Simulation summary

When monoclinic AuGe₅Te₄ in Cm, No. 8 is calculated with r2SCAN+rVV10, the electrons per atom (filled shells, Te 5s) is 1.8, the band centre from the Fermi level (filled shells, Te 5s) is -11.67 eV, the electrons per atom (filled shells, Te 5p) is 4.0 and the band centre from the Fermi level (filled shells, Te 5p) is -3.45 eV.
We ran r2SCAN meta-GGA on monoclinic strontium metavanadate (SrV₂O₆) in C2/c, No. 15 and found that its electrons per atom (filled shells, V 3d) is 2.9, its band centre from the valence band top (filled shells, V 3d) is -2.74 eV, its electrons per atom (filled shells, O 2p) is 4.8 and its band centre from the valence band top (filled shells, O 2p) is -1.66 eV.
We ran r2SCAN meta-GGA on monoclinic Sc₄Ru₂Sn₅ intermetallic in P2/m, No. 10 and found that its electrons per atom (filled shells, Sn 5p) is 2.8 and its band centre from the Fermi level (filled shells, Sn 5p) is -3.01 eV.
When La6Zn2In in Immm is calculated with r2SCAN meta-GGA, the electrons per atom (filled shells, La 5d) is 2.3, the band centre from the Fermi level (filled shells, La 5d) is -1.10 eV, the electrons per atom (filled shells, La 4f) is 0.1, the band centre from the Fermi level (filled shells, La 4f) is -0.72 eV, the electrons per atom (filled shells, Zn 3d) is 9.9 and the band centre from the Fermi level (filled shells, Zn 3d) is -7.16 eV.
When VGe in Cmcm is calculated with r2SCAN meta-GGA, the electrons per atom (filled shells, V 3d) is 4.0, the band centre from the Fermi level (filled shells, V 3d) is -1.39 eV, the electrons per atom (filled shells, Ge 4s) is 1.4, the band centre from the Fermi level (filled shells, Ge 4s) is -8.51 eV, the electrons per atom (filled shells, Ge 4p) is 2.9 and the band centre from the Fermi level (filled shells, Ge 4p) is -3.08 eV.
We ran r2SCAN meta-GGA on rhombohedral Ca₂Pd₆SiB in R3̄m, No. 166 and found that its electrons per atom (filled shells, Pd 4d) is 9.4, its band centre from the Fermi level (filled shells, Pd 4d) is -3.26 eV, its electrons per atom (filled shells, Si 3p) is 3.1, its band centre from the Fermi level (filled shells, Si 3p) is -3.50 eV, its electrons per atom (filled shells, B 2p) is 2.5 and its band centre from the Fermi level (filled shells, B 2p) is -4.31 eV.
When monoclinic Na₃AuCl₆ (sodium gold chloride) in P2₁/c, No. 14 is calculated with r2SCAN+rVV10, the electrons per atom (filled shells, Au 5d) is 9.0, the band centre from the valence band top (filled shells, Au 5d) is -3.72 eV, the electrons per atom (filled shells, Cl 3p) is 5.5 and the band centre from the valence band top (filled shells, Cl 3p) is -1.45 eV.
When triclinic Fe₂(C₂O₄)(HPO₄)₂·2H₂O in P1̄, No. 2 is calculated with r2SCAN+U+rVV10, the electrons per atom (filled shells, P 3p) is 1.1, the band centre from the valence band top (filled shells, P 3p) is -5.18 eV, the electrons per atom (filled shells, O 2p) is 5.0 and the band centre from the valence band top (filled shells, O 2p) is -3.13 eV.
We ran r2SCAN meta-GGA on Ca2Pd4InSi3 in P-4m2 and found that its electrons per atom (filled shells, Si 3p) is 3.1 and its band centre from the Fermi level (filled shells, Si 3p) is -3.27 eV.
When tetragonal La₂Pt₄GaSn₃ intermetallic in P4̄m2, No. 115 is calculated with r2SCAN meta-GGA, the electrons per atom (filled shells, Ga 4s) is 1.2, the band centre from the Fermi level (filled shells, Ga 4s) is -6.49 eV, the electrons per atom (filled shells, Ga 4p) is 2.1, the band centre from the Fermi level (filled shells, Ga 4p) is -3.10 eV, the electrons per atom (filled shells, Sn 5s) is 1.3 and the band centre from the Fermi level (filled shells, Sn 5s) is -8.04 eV.
We ran r2SCAN+U+rVV10 on tetragonal vanadium tetrafluoride (VF₄) in I4/mmm, No. 139 and found that its electrons per atom (filled shells, V 3d) is 2.7, its band centre from the valence band top (filled shells, V 3d) is -3.82 eV, its electrons per atom (filled shells, F 2p) is 5.5 and its band centre from the valence band top (filled shells, F 2p) is -3.88 eV.
We ran r2SCAN meta-GGA on Tm6Co2Ga in Immm and found that its electrons per atom (filled shells, Ga 4p) is 2.6 and its band centre from the Fermi level (filled shells, Ga 4p) is -1.83 eV.
When trigonal KHgCrCl₆ (potassium mercury chromium chloride) in P3̄1c, No. 163 is calculated with r2SCAN+U+rVV10, the electrons per atom (filled shells, Cl 3p) is 5.5 and the band centre from the valence band top (filled shells, Cl 3p) is -1.71 eV.
We ran r2SCAN meta-GGA on trigonal erbium oxyselenide (Er₂O₂Se) in P3̄m1, No. 164 and found that its electrons per atom (filled shells, Er 5d) is 1.3, its band centre from the valence band top (filled shells, Er 5d) is -3.64 eV, its electrons per atom (filled shells, O 2p) is 4.9, its band centre from the valence band top (filled shells, O 2p) is -3.64 eV, its electrons per atom (filled shells, Se 4p) is 4.7 and its band centre from the valence band top (filled shells, Se 4p) is -1.98 eV.
When monoclinic Ge₂Ta₂O₈(SO₄) in Cc, No. 9 is calculated with r2SCAN meta-GGA, the electrons per atom (filled shells, Ge 4s) is 0.5, the band centre from the valence band top (filled shells, Ge 4s) is -7.34 eV, the electrons per atom (filled shells, Ge 4p) is 0.9, the band centre from the valence band top (filled shells, Ge 4p) is -4.05 eV, the electrons per atom (filled shells, Ta 5d) is 2.4 and the band centre from the valence band top (filled shells, Ta 5d) is -3.79 eV.
We ran r2SCAN meta-GGA on orthorhombic TlAgS (thallium silver sulfide) in Pnma, No. 62 and found that its electrons per atom (filled shells, Tl 6s) is 1.9, its band centre from the valence band top (filled shells, Tl 6s) is -5.09 eV, its electrons per atom (filled shells, Tl 6p) is 1.1, its electrons per atom (filled shells, Ag 4d) is 9.8, its band centre from the valence band top (filled shells, Ag 4d) is -4.04 eV and its electrons per atom (filled shells, S 3p) is 4.8.